Calculated properties

| Compound | Symmetry | Functional | ⟨d⟩ from the Cr site to its 7 NNs [Å] |
|---|---|---|---|
| Cr₃WP₆Sb₂ | Cm | r2SCAN meta-GGA | 2.470 |